Calculated properties

sp²-bonded a-BN with one extra Mg atom, mean of per-cell minimum-energy sites by PBEsol on r2SCAN geometries (remark: not checked against measurements; the glass is a bond-switching model; this method may prefer other sites; a charge between them is left out, as it didn't stay on the guest) → transition level ε(2+/0) measured from the VBM 0.19 eV
amorphous In-Ga-Zn oxide (In:Ga:Zn = 3:1:2), In atom (bonded to 5 O and 1 H; to 6 O without the defect; 1.81 Å from the defect) at an O vacancy holding one H (charge -1; as H on metal; the missing O was bonded to 2 In, 1 Ga and 1 Zn; nearest metals Ga at 1.9 Å, Zn at 1.9 Å, In at 2.1 Å, In at 2.3 Å and In at 3.7 Å) by DFT (r2SCAN) (remark: such values missed their lab check, which had only other elements; a learned potential made the glass; metals trap two of the electrons, and in HSE06 such forms are almost never as stable as charge +1) → C_Q (e²qQ/h) of ¹¹⁵In -201 MHz, EFG asymmetry parameter η 0.79
gas-phase reaction GeH3(OEt) → GeH2 + EtOH by PBE0-D3(BJ) (remark: not checked against measurements) → HTS − H_reactants at 298 K, single step 223.4 kJ/mol, activation entropy ΔS‡ at T = 298 K and p = 1 bar for a single step 5 J/(mol K)
amorphous indium gallium zinc oxide with an atomic ratio of In:Ga:Zn = 2:1:2, Zn atom (bonded to 4 O; 3.23 Å from the defect) at an O vacancy holding one H (charge +1; as H on metal; the missing O was bonded to 1 In and 2 Ga; nearest metals Ga at 2.1 Å, Ga at 2.4 Å, In at 2.7 Å, Zn at 3.2 Å and Zn at 3.2 Å) by DFT (r2SCAN) (remark: not checked against measurements; a learned potential made the glass; without the cell's charged background, about 0.2 eV higher per unit of positive charge; with the core hole its sign may differ) → ΔEB(Zn 1s, initial state) with respect to the pristine-film Zn average -0.02 eV, initial-state Zn 1s core-level shift (CLS) from the same atom's binding energy in the pristine structure 0.43 eV
reaction 2 NH* → NH2* + N* on Mo/N-terminated β-Mo2N(001) by r2SCAN+rVV10//rev-vdW-DF2 (remark: the same calculation in rev-vdW-DF2 missed its lab check; a much lower path may exist) → activation energy relative to the separately adsorbed reactants 1.95 eV
amorphous SiO2 film surface with an areal OH density of 4.1/nm², reaction O-H* + Ru(dmpd)2 → O-Ru(dmpd)* + Hdmpd (Ru(dmpd)2 = bis(2,4-dimethylpentadienyl)ruthenium) at a full inhibitor layer of bis(dimethylamino)dimethylsilane (bound by SiMe2(NMe2)2 + H* → SiC4H12N* + C2H7N; 2.1 per nm²), lateral cell area 1.45 nm², under 10 Pa of gas by transition-state theory on HSE06-D3(BJ)//r2SCAN+rVV10 (remark: not checked against measurements; from a constrained structure, not a true saddle; one patch of a glass that a learned potential made; the separated products may be too high; the slab has a lower form; with estimated vibrations) → log10 of the net rate per site in s⁻¹ at 150 °C, ignoring competing reactions -15.9, log10 of the net rate per site in s⁻¹ at 250 °C, ignoring competing reactions -13.1, log10 of the net rate per site in s⁻¹ at 350 °C, ignoring competing reactions -11.3
wet chemical oxidation of the Ga-As bond in GaAs (cluster model Ga(OH)2(H2O)-AsH2) by aqueous H2O2, 2 more waters included explicitly, 1 mol dm⁻³ etchant, oxidation proceeds stepwise by LC-ωPBE-D3(BJ)/SMD//B3LYP-D4 (remark: this method missed its lab check; the change with temperature is unreliable; B3LYP-D4 and ωB97M-V disagree, so the saddle may be misplaced; the metal has fewer neighbors than in many solids, so may react far more easily than its film; the metal may hold too few waters; ωB97M-V's barriers on metals are below measured ones) → log10 of the per-bond transition state theory rate in s⁻¹ at 80 °C in 1 M etchant -7.2
amorphous indium gallium zinc oxide with an atomic ratio of In:Ga:Zn = 1:3:6, O atom (bonded to 1 Ga and 3 Zn; 3.77 Å from the defect) at an O vacancy holding two H (charge +2; as one H on metal and a hydroxyl; the missing O was bonded to 1 Ga and 3 Zn; nearest metals Ga at 1.7 Å, Zn at 2.0 Å, Zn at 2.1 Å, Zn at 2.4 Å and Ga at 3.3 Å) by HSE06 on r2SCAN geometries (remark: such values missed their lab check; a learned potential made the glass; includes a lasting rearrangement of the glass) → nuclear quadrupole coupling constant C_Q of ¹⁷O 4.43 MHz
bare CoSi2(111), ending in a Si-Co-Si trilayer, surface Co atom (bonded to 7 Si, and to C of the adsorbate; 0.3 Å below the adsorbate-free surface's top heavy atom) beside reacted W(CO)6 (split into C5O5W (on Co and Si) and CO (on Co)), coverage 0.91 per nm² by RPBE ΔSCF on r2SCAN+rVV10 geometries (remark: its lab check passed, but had no case like this; other products may be lower) → Co 2p3/2 core-level shift with respect to the substrate line 0.50 eV
Dy2O3 (Ia-3), Ca on Dy's site, on the 8a site with 6 O neighbours at a mean 2.28 Å, with the pure elements as reservoirs by hybrid DFT (HSE06) (remark: a lower state may be missing; the guest's 4f shell is frozen; not checked against measurements) → formation energy ΔEf with the Fermi level at the center of the bandgap 2.44 eV, favored charge state for the Fermi level at the gap center -1 e, defect formation energy at the valence band maximum (q = +2) 3.97 eV, defect formation energy at the valence band maximum (q = +1) 4.11 eV, defect formation energy at the valence band maximum (q = 0) 4.61 eV, defect formation energy at the valence band maximum (q = -1) 5.18 eV
Si0.5Ge0.5(100)-(2×1), with one H on each dimer atom, etch step (*Si)Si(OH)3 + H2O(g) + H2O(g) → *SiH + H2O(g) + Si(OH)4(g) (H2O breaking the last Si-Si back bond, with a second H2O as the proton's relay; once the site has reacted with 2 H2O), at the Si that starts bonded to O at 1.63, O at 1.64, O at 1.65 and Si at 2.36 Å, whose 2.36 Å bond breaks, 1.22 nm² cell by HSE06-D3(BJ)//r2SCAN+rVV10 with a CCSD(T) cluster correction (remark: r2SCAN+rVV10 missed its lab check on barriers; may include the relief of strain in an etched pit; one random arrangement of the alloy) → reverse activation barrier with respect to the adsorbed final state 2.17 eV
silicon (Si) (Fd-3m, cubic), Pb substituting for Si at the Lomer dislocation, Burgers vector 1/2⟨110⟩, line along ⟨110⟩, glide plane (001), core structure: 5/7 ring, one defect per 15.4 Å of line by DFT (r2SCAN) (remark: the crystal between the cell's cores is strongly sheared) → nearest-neighbour distance of Pb in the bulk, charge state 0 2.58 Å, Löwdin partial charge of Pb in the bulk for the 0 charge state 0.08 e, ΔV_rel (bulk, q = 0) 14.3 Å^3